silver gallium antimonide (Ag8Ga2Sb) (space group C2/m)
functional: PBEsol
density ρ: 9.864 g cm⁻³
average nearest-neighbor distance ⟨d_NN⟩: 2.797 Å
lattice parameter a: 14.71 Å
b: 4.086 Å
c-axis lattice parameter: 6.570 Å
cell angle beta (conventional cell): 106.5 deg

MgAg2SnTe2Se2 (space group Fmm2)
functional: HSE06
density ρ: 5.253 g cm⁻³
average nearest-neighbor distance ⟨d_NN⟩: 2.650 Å
lattice parameter a: 8.627 Å
b: 8.888 Å
c-axis lattice parameter: 12.73 Å
mean Te–neighbor distance (4 nearest neighbors): 2.785 Å

ordered Ba3Sn0.5Ge0.5O (space group Fm-3m)
functional: PBEsol
density ρ: 5.590 g cm⁻³
average nearest-neighbor distance ⟨d_NN⟩: 2.912 Å
lattice parameter a: 10.76 Å
mean Sn–neighbor distance (12 nearest neighbors): 3.803 Å
mean Ge–neighbor distance (12 nearest neighbors): 3.803 Å

Cu8TiPt2 (space group Cm)
functional: r2SCAN
density ρ: 11.26 g cm⁻³
average nearest-neighbor distance ⟨d_NN⟩: 2.560 Å
lattice parameter a: 8.196 Å
b: 3.741 Å
c-axis lattice parameter: 9.498 Å
cell angle beta (conventional cell): 106.6 deg

FeCo6Ni2 intermetallic (space group C2/m)
functional: r2SCAN
density ρ: 8.999 g cm⁻³
average nearest-neighbor distance ⟨d_NN⟩: 2.455 Å
lattice parameter a: 12.83 Å
b: 2.487 Å
c-axis lattice parameter: 7.415 Å
cell angle beta (conventional cell): 124.7 deg

Cu3NiAl4 intermetallic (space group P4/mmm)
functional: r2SCAN
density ρ: 5.904 g cm⁻³
average nearest-neighbor distance ⟨d_NN⟩: 2.517 Å
lattice parameter a: 5.842 Å
c-axis lattice parameter: 2.945 Å
mean Cu–neighbor distance (8 nearest neighbors): 2.550 Å

ordered Mg6AgAl0.5Ga0.5 (space group Cmmm)
functional: PBEsol
density ρ: 3.064 g cm⁻³
average nearest-neighbor distance ⟨d_NN⟩: 2.938 Å
lattice parameter a: 6.421 Å
b: 15.91 Å
c-axis lattice parameter: 6.409 Å
mean Al–neighbor distance (12 nearest neighbors): 2.998 Å

BaCa2MgSn2O8 (space group P-3)
functional: HSE06
density ρ: 4.923 g cm⁻³
average nearest-neighbor distance ⟨d_NN⟩: 2.059 Å
lattice parameter a: 5.717 Å
c-axis lattice parameter: 7.237 Å
mean Sn–neighbor distance (4 nearest neighbors): 1.942 Å

Ge2Mg2SeS2Te (space group Cm)
functional: HSE06
density ρ: 4.406 g cm⁻³
average nearest-neighbor distance ⟨d_NN⟩: 2.570 Å
lattice parameter a: 13.32 Å
b: 3.892 Å
c-axis lattice parameter: 6.822 Å
cell angle beta (conventional cell): 98.14 deg

SnSiGeSe6 (space group C2)
functional: HSE06
density ρ: 4.407 g cm⁻³
average nearest-neighbor distance ⟨d_NN⟩: 2.333 Å
lattice parameter a: 13.53 Å
b: 13.71 Å
c-axis lattice parameter: 6.259 Å
cell angle beta (conventional cell): 115.8 deg

Zr6C2N3O (space group C2/m)
functional: r2SCAN
density ρ: 7.005 g cm⁻³
average nearest-neighbor distance ⟨d_NN⟩: 2.265 Å
lattice parameter a: 5.663 Å
b: 9.831 Å
c-axis lattice parameter: 5.682 Å
cell angle beta (conventional cell): 109.4 deg

ordered PdSe1.5S0.5 (space group P-3m1)
functional: r2SCAN+D3(BJ)
density ρ: 6.944 g cm⁻³
average nearest-neighbor distance ⟨d_NN⟩: 2.459 Å
lattice parameter a: 7.395 Å
c-axis lattice parameter: 4.866 Å
mean Se–neighbor distance (3 nearest neighbors): 2.521 Å
mean S–neighbor distance (3 nearest neighbors): 2.399 Å

zeta′-Ag2Ga
functional: r2SCAN
density ρ: 9.426 g cm⁻³
average nearest-neighbor distance ⟨d_NN⟩: 2.738 Å
mean Ga–neighbor distance (11 nearest neighbors): 2.821 Å

Ta5VNi2 (space group P-4m2)
functional: r2SCAN
density ρ: 14.23 g cm⁻³
average nearest-neighbor distance ⟨d_NN⟩: 2.564 Å
lattice parameter a: 5.035 Å
c-axis lattice parameter: 4.941 Å
mean Ta–neighbor distance (14 nearest neighbors): 2.908 Å
mean V–neighbor distance (14 nearest neighbors): 2.906 Å

lanthanum yttrium lutetium nitride (LaY2Lu3N6) (space group C2/m)
functional: r2SCAN
density ρ: 8.742 g cm⁻³
average nearest-neighbor distance ⟨d_NN⟩: 2.377 Å
lattice parameter a: 6.005 Å
b: 10.39 Å
c-axis lattice parameter: 5.975 Å
cell angle beta (conventional cell): 109.4 deg

cadmium tin bismuth antimonide (Cd2Sn2Bi3Sb) (space group C2)
functional: r2SCAN
density ρ: 6.732 g cm⁻³
average nearest-neighbor distance ⟨d_NN⟩: 2.856 Å
lattice parameter a: 14.83 Å
b: 6.735 Å
c-axis lattice parameter: 6.683 Å
cell angle beta (conventional cell): 116.5 deg

ordered In0.6Ga0.4As0.3P0.5Sb0.2 (space group Cm)
functional: r2SCAN
density ρ: 5.074 g cm⁻³
average nearest-neighbor distance ⟨d_NN⟩: 2.503 Å
lattice parameter a: 34.52 Å
b: 4.188 Å
c-axis lattice parameter: 7.222 Å
cell angle beta (conventional cell): 94.13 deg

ScTiNi2Pd4 intermetallic (space group P-4m2)
functional: r2SCAN
density ρ: 9.293 g cm⁻³
average nearest-neighbor distance ⟨d_NN⟩: 2.674 Å
mean Pd–neighbor distance (12 nearest neighbors): 2.719 Å
mean Ni–neighbor distance (12 nearest neighbors): 2.719 Å

CuSn3O4 (space group I4mm)
functional: r2SCAN+D3(BJ)
density ρ: 5.987 g cm⁻³
average nearest-neighbor distance ⟨d_NN⟩: 2.045 Å
lattice parameter a: 5.357 Å
c-axis lattice parameter: 9.348 Å
mean Sn–neighbor distance (4 nearest neighbors): 2.216 Å
mean Cu–neighbor distance (4 nearest neighbors): 1.942 Å

U2MoWN8 (space group I4/mmm)
functional: r2SCAN
density ρ: 11.00 g cm⁻³
average nearest-neighbor distance ⟨d_NN⟩: 2.170 Å
lattice parameter a: 5.089 Å
c-axis lattice parameter: 10.12 Å
mean W–neighbor distance (8 nearest neighbors): 2.155 Å
mean Mo–neighbor distance (8 nearest neighbors): 2.174 Å

YTiCu6 intermetallic (space group Pmm2)
functional: r2SCAN
density ρ: 7.491 g cm⁻³
average nearest-neighbor distance ⟨d_NN⟩: 2.537 Å
lattice parameter a: 4.288 Å
b: 5.842 Å
c-axis lattice parameter: 4.585 Å
mean Cu–neighbor distance (12 nearest neighbors): 2.737 Å

Te2O2SeS (space group Pm)
functional: HSE06+D3
density ρ: 5.384 g cm⁻³
average nearest-neighbor distance ⟨d_NN⟩: 2.121 Å
mean Se–neighbor distance (2 nearest neighbors): 2.595 Å
mean S–neighbor distance (2 nearest neighbors): 2.487 Å

ordered Nb3Se0.75S0.25 (space group Fm-3)
functional: r2SCAN
density ρ: 8.559 g cm⁻³
average nearest-neighbor distance ⟨d_NN⟩: 2.631 Å
lattice parameter a: 10.24 Å
mean S–neighbor distance (12 nearest neighbors): 2.844 Å
mean Se–neighbor distance (12 nearest neighbors): 2.868 Å

titanium indium nickel oxide (TiInNi2O6) (space group R3)
functional: r2SCAN
density ρ: 6.032 g cm⁻³
average nearest-neighbor distance ⟨d_NN⟩: 1.959 Å
lattice parameter a: 5.096 Å
c-axis lattice parameter: 13.81 Å
mean In–neighbor distance (6 nearest neighbors): 2.178 Å
mean Ti–neighbor distance (6 nearest neighbors): 1.985 Å